Calculated properties

We ran EAM (force field) on Co2Pd3Ni2 [R3m] and found that its wavenumber of the lowest-lying optical phonon at the Brillouin zone centre (negative if imaginary) is 47.76 cm⁻¹.
We ran PET-OMat-S (machine-learned potential) on VPd₅Au₂ [I4/mmm] and found that its wavenumber of the lowest-lying optical phonon at the Brillouin zone centre (negative if imaginary) is 76.74 cm⁻¹.
When Ti₄TaRu₃Al₂ [P4mm] is calculated with PET-MAD-S 1.6 (machine-learned potential) (remark: doubtful: it relaxed to a cell whose proportions differ from the given one's by over 8%), the wavenumber of the lowest-lying optical phonon at the Brillouin zone centre (negative if imaginary) is 62.08 cm⁻¹.
We ran MACE-MPA-0 (machine-learned potential) on IrCoGe4 [P4/mmm] and found that its wavenumber of the lowest-lying optical phonon at the Brillouin zone centre (negative if imaginary) is 84.67 cm⁻¹.
When Mg₂GeSi₂O₈ [C2/m] is calculated with rigid-ion Morse (force field), the wavenumber of the lowest-lying optical phonon at the Brillouin zone centre (negative if imaginary) is 99.18 cm⁻¹.
When GaAl₄P₄As [Imm2] is calculated with DFT (PBEsol), the wavenumber of the lowest-lying optical phonon at the Brillouin zone centre (negative if imaginary) is 76.48 cm⁻¹.
When Y₅ZrN₆ [C2/m] is calculated with DFT (PBEsol), the wavenumber of the lowest-lying optical phonon at the Brillouin zone centre (negative if imaginary) is 148.4 cm⁻¹.
When Ti₃TaNb₂Ru₆ [P3̄m1] is calculated with DFT (PBEsol), the wavenumber of the lowest-lying optical phonon at the Brillouin zone centre (negative if imaginary) is 74.58 cm⁻¹.